{"compound": "MnFe2Pt", "space_group": "R-3m", "method": "hybrid DFT (HSE06)", "remark": "not the ground state", "net magnetic moment μ [μB per atom]": 2.7}
{"compound": "Fe2PtPd", "space_group": "P4/mmm", "system": "+2.4% biaxial strain in the (001) plane", "method": "DFT (PBEsol)", "net magnetic moment μ [μB per atom]": 1.7}
{"compound": "CuCrSe2", "space_group": "R3m, rhombohedral", "method": "DFT (r2SCAN)", "net magnetic moment μ [μB per atom]": 0.8}
{"compound": "MnRh2Ga", "space_group": "Fm-3m, cubic", "method": "DFT (r2SCAN)", "net magnetic moment μ [μB per atom]": 1.1}
{"compound": "Hf3Co6Al2In", "space_group": "Immm, orthorhombic", "method": "HSEsol", "net magnetic moment μ [μB per atom]": 0.6}
{"compound": "CuGa5O8", "space_group": "F-43m, cubic", "method": "DFT (PBEsol)", "net magnetic moment μ [μB per atom]": 0.0}
{"compound": "MgCdMn4Te6", "space_group": "P3m1, trigonal", "method": "DFT (PBEsol)", "remark": "not the ground state", "net magnetic moment μ [μB per atom]": 1.7}
{"compound": "Fr2Mn2Br5Cl", "space_group": "Amm2", "method": "hybrid DFT (HSE06)", "remark": "not the ground state", "net magnetic moment μ [μB per atom]": 1.0}
{"compound": "Fe3Co4Ge", "space_group": "P4/mmm, tetragonal", "system": "8 GPa", "method": "DFT (r2SCAN)", "net magnetic moment μ [μB per atom]": 2.0}
{"compound": "MnIrCoGe", "space_group": "F-43m, cubic", "system": "3 GPa", "method": "DFT (PBEsol)", "net magnetic moment μ [μB per atom]": 1.2}
{"compound": "TiCo4Ga", "space_group": "F-43m, cubic", "system": "at the lattice parameters of LuCo4Ga", "method": "DFT-LDA", "net magnetic moment μ [μB per atom]": 0.2}
{"compound": "Ba2CrSbO6", "space_group": "Fm-3m, cubic", "system": "+1.5% (111) biaxial strain, out-of-plane dimension fixed", "method": "DFT (r2SCAN)", "net magnetic moment μ [μB per atom]": 0.3}